Simulation summary

[vdW-DF3-opt1] Al6CuRh5 (#71), (001)-oriented surface, slab thickness = 6.4 Å (remark: doubtful): electronic density of states near the Fermi level (within about 0.2 eV) = 0.333 states/eV per atom